First-principles data

At the r2SCAN meta-GGA level, tetragonal SnAu5Sb (space group P4/mmm) shows an energy of formation of 0.05 eV/atom. At the WC level, tetragonal GaCo4Ni3 (space group P4/mmm) (remark: doubtful: it includes the strain energy of another functional's geometry) shows an energy of formation of -0.06 eV/atom. At the DFT (PBEsol) level, Ta3Pd2 (space group I4/mmm) shows an energy of formation of -0.31 eV/atom. According to BLYP, orthorhombic ReV (space group Imma) (remark: doubtful: it includes the strain energy of another functional's geometry) has an energy of formation of -0.29 eV/atom.